BiVCl6 [R-3] (+2% uniaxial strain along [0001]) was studied in BEEF-vdW, where its largest spin moment on one atom equals 1.862 μB, its energy relative to the unstrained cell equals 1.144 meV/atom and its uniaxial stress, positive in tension equals 0.751 GPa.
Within rMGGAC, MnPtSe4 [C2/m] is found to have a largest spin moment on one atom of 3.512 μB.
Within DFT-HSE06, Ca3GdNP2 [Immm] is found to have a largest spin moment on one atom of 6.864 μB.
Within DFT-PBEsol, Ca2RuAgO6 [R3] is found to have a largest spin moment on one atom of 0.846 μB.